Computed values

bare W(110), reaction Hf(OtBu)4 → Hf(OtBu)3* + OtBu* (Hf(OtBu)4 = tetrakis(tert-butoxo)hafnium) at a full inhibitor layer of butylphosphonic acid (bound by BuPO3H2 → PC4H10O3* + ½ H2; 5.4 per nm²), 1.48 nm² cell; rev-vdW-DF2//r2SCAN+rVV10 (remark: not checked against measurements; a structure isn't fully relaxed; a surface atom is drawn up, over an unknown barrier; the top may be a constrained point on the way into the layer); transition-state energy referenced to the reactants at infinite separation: 9.12 eV; shift of the transition-state energy by the inhibitor, inhibited less uninhibited surface, each at its best site: 11.36 eV
wurtzite aluminum nitride (P6_3mc), rhenium substituting for aluminum (ReAl), neutral, 1e20 defects/cm³; PBEsol (partly with r2SCAN force constants) + T-matrix and Boltzmann transport (remark: the same calculation in r2SCAN missed its lab check); mean defect-induced phonon scattering rate at 2 THz: 11 ns⁻¹; mean defect-induced phonon scattering rate at 3 THz: 250 ns⁻¹; mean defect-induced phonon scattering rate at 4 THz: 410 ns⁻¹; mean defect-induced phonon scattering rate at 6 THz: 180 ns⁻¹; mean defect-induced phonon scattering rate at 8 THz: 120 ns⁻¹; mean defect-induced phonon scattering rate at 12 THz: 100 ns⁻¹
InGaZnO4 (amorphous, low density, 5.53 g/cm³), O atom (of a hydroxyl; neighbours Ga at 1.87 Å (which has 3 O), In at 2.18 Å (5 O); H at 0.984 Å; 0.98 Å from the defect) at an O vacancy holding two H (charge +2; as one H on metal and a hydroxyl; the missing O was bonded to 3 In and 1 Ga; nearest metals Ga at 1.9 Å, In at 2.3 Å, In at 2.4 Å, In at 2.6 Å and In at 3.5 Å); LAK on r2SCAN geometries (remark: such values missed their lab check; a learned potential made the glass; includes a lasting rearrangement of the glass); ¹⁷O quadrupolar coupling constant C_Q: 7.02 MHz; electric-field-gradient (EFG) asymmetry η: 0.56
nickel monoaluminide (Pm-3m), vacancies created by randomly removing Ni atoms, 11.8 per 100 lattice sites, or 24% of the Ni sites; DFT (PBEsol); density ρ: 5.25 g/cm³; volume change relative to the perfect crystal with the same number of lattice sites (uncertainty at least 0.5 percentage points): -2.6 %
nickel monosilicide (Pnma), (101) surface, outer planes as cut: Si/Si/Si/Si at depths of 0.0/0.6/1.4/2.0 Å, axes: 5.2 × 3.4 × 5.6 Å; r2SCAN+rVV10//rev-vdW-DF2 (remark: not checked against measurements); vacuum work function: 4.9 eV; vs lab value: NiSi (Pnma): work function 4.84 eV
amorphous Al2O3 with 7.2 OH per nm², reaction [C2F3O2]* + MoO2Cl2 → Cl* + [C2F3O2]MoO2Cl* at a full inhibitor layer of CF3COOH (bound by CF3COOH + OH* → C2O2F3* + H2O; 3.6 per nm²), less one molecule per cell,, 1.11 nm² cell, gas at 10 Pa; transition-state theory on ωB97M-V//r2SCAN+rVV10 (remark: not checked against measurements; one patch of a glass that a learned potential made; the slab has a lower form; with estimated vibrations); log10 of the forward rate constant from the adsorbed state (s⁻¹) at 400 °C: 1.6
gas-phase reaction IrCl(PF3)2 + H2 → IrH(PF3)2 + HCl; PBE0-D3(BJ); absolute wavenumber of the transition state's imaginary normal mode: 518 cm-1; d‡(H···H), breaking bond: 1.771 Å; interatomic distance between iridium and chlorine in the transition state, for the bond that breaks: 2.473 Å; TS Cl-H bond distance (bond being made): 1.318 Å; TS Ir-H bond distance (bond being made): 1.661 Å
(NH2 + H)/Si(100)-(2×1) (1 NH2 and 1 H per dimer, all NH2 on the same side of the row), reaction N-H* + SiMe3(NMe2) → N-SiMe3* + HNMe2 (SiMe3(NMe2) = (dimethylamino)trimethylsilane), 1.18 nm² cell, gas at 10 Pa; transition-state theory on optB88-vdW//r2SCAN+rVV10 (remark: r2SCAN+rVV10 missed its lab check on sticking probabilities); log10(net TOF / s⁻¹) at 150 °C, without competing reactions: -10.1; log10(net TOF / s⁻¹) at 250 °C, without competing reactions: -8.7; log10(net TOF / s⁻¹) at 350 °C, without competing reactions: -7.7; log10(net TOF / s⁻¹) at 450 °C, without competing reactions: -7.0
β-gallium(III) oxide, nitrogen substituting for oxygen (NO), threefold (two tetrahedral Ga neighbors) O site, neutral, 1 unpaired electron, 1e20 defects/cm³, averaged over directions; r2SCAN + T-matrix and Boltzmann transport (remark: this method missed its lab check; leaves out scattering by the defect's spin or reorientation); lattice thermal conductivity (T = 300 K, boundary mean free path Λb = 20 nm): 6.00 W/mK; lattice thermal conductivity (T = 300 K, boundary mean free path Λb = 100 nm): 9.94 W/mK; lattice thermal conductivity (T = 300 K, boundary mean free path Λb = 1000 nm): 15.2 W/mK
hydroxylated monoclinic HfO2(-111), with 2.3 terminal OH and 2.3 bridging OH per nm², recoil ejection of OH from the surface, kick along the outward normal to the group OH as a whole, which has 1 O-Hf bond to the surface and whose O lies 0.57 Å below the highest atom, 1.31 nm² cell at 0 K, one trajectory after a recoil of 6.542 eV; r2SCAN molecular dynamics; kinetic energy of the OH centre-of-mass motion normal to the surface after 67.34 fs: 1.17 eV
gaseous (cyclopentadienyl)tris(dimethylamido)titanium (TiCp(NMe2)3), C atom (bonded to 3 H and N; one of 6 alike), isolated molecule; r2SCAN+rVV10; minimum C–H bond length: 1.09 Å; length of the longest carbon–hydrogen bond: 1.10 Å; C–N bond length: 1.45 Å
gaseous EtCOOH, name: propionic acid; r2SCAN-D4//ωB97X-D3(BJ); ionization energy (adiabatic): 9.92 eV
amorphous Ga-Zn oxide (Ga:Zn = 1:1), O atom (neighbours Ga at 1.82 Å (which has 3 O), Ga at 1.85 Å (4 O), Zn at 2.10 Å (4 O); 1.46 Å from the defect) at an O vacancy (charge +1; the missing O was bonded to 3 Ga; nearest metals Ga at 1.8 Å, Ga at 2.0 Å, Ga at 2.1 Å, Zn at 3.3 Å and Zn at 3.6 Å); HSE06 on r2SCAN geometries (remark: a learned potential made the glass; this form is never the stable one in HSE06); s-like net spin within the atom's PAW radius: 0.007 electrons; np↑ − np↓ within the atomic PAW sphere: 0.082 electrons
platinum (Fm-3m), cleavage fracture along a (111) sheet of H_i defects, 3.72 H per nm² or 1 per 4 primitive cells of the plane, neutral cell, cut between atomic planes 2.27 Å apart, with H in the crystal before cleaving; r2SCAN meta-GGA (remark: a lower, probably false magnetic state was set aside); H Bader charge: 0.04 e; nearest H–Pt separation: 1.759 Å; sheet-normal dilatation: 0.11 Å
alpha-quartz SiO2 (P3221), interstitial Pt, charge 0, atom: Si with 4 O at 1.64 to 1.80 Å and 1 Pt at 2.31 Å, 2.3 Å from the defect; HSE06 ΔSCF on r2SCAN geometries (remark: such values missed their lab check; the frozen core may make Si's shifts 10 to 20% too large); Si 2p core-electron binding energy shift (ΔCEBE) relative to the pristine lattice: -0.54 eV
free pair of neutral potassium and yttrium atoms, lowest electronic state found, the interaction energy over the bare nuclei's repulsion; scalar-relativistic r2SCAN (remark: not checked against measurements); screening function at r = 2 Å: 0.000791; screening function at r = 2.2 Å: 0.000435; screening function at r = 2.4 Å: 0.000229; screening function at r = 2.6 Å: 9.73e-05; screening function at r = 2.8 Å: 8.69e-06; screening function at r = 3 Å: -4.9e-05